Within G0W0 from r2SCAN + r2SCAN relaxation energies, interstitial Cu in Zn4SeS3 in P-43m (an ordered alloy) (remark: a lower state may be missing; less sure for a partly filled d or f shell; a charge may not be stable; the host's gap may be too narrow; not converged with the cell's size; not checked against measurements) is found to have a (1+/1−) level relative to the valence band maximum of 3.30 eV.
Within r2SCAN with HSE06 band edges, Co in an interstitial position in cubic CaF₂ (remark: a lower state may be missing; less sure for a partly filled d or f shell; an unsure finite-size correction; the host's gap may be too narrow) is found to have a (2+/1+) level relative to the valence band maximum of 4.98 eV and a (2+/1+) level's depth below the conduction band minimum of 4.47 eV.
the Si_W-V_S defect pair in a free-standing 2H-WS₂ monolayer was studied in rev-vdW-DF2 (remark: such values missed their lab check), where its (1−/2−) level relative to the valence band maximum equals 2.22 eV, its (1−/2−) level's depth below the conduction band minimum equals -0.36 eV and its CTL (-1/-2) w.r.t. vacuum equals -3.71 eV.
Within DD-RSH-CAM, Pd on Hf's site in HfZrO4 in P-1 (an ordered alloy) (remark: less sure for a partly filled d or f shell) is found to have a (0/1−) level relative to the valence band maximum of 2.62 eV, a (0/1−) level's depth below the conduction band minimum of 3.91 eV, a (1−/2−) level relative to the valence band maximum of 3.00 eV, a (1−/2−) level's depth below the conduction band minimum of 3.53 eV, a (2−/3−) level relative to the valence band maximum of 4.76 eV and a (2−/3−) level's depth below the conduction band minimum of 1.77 eV.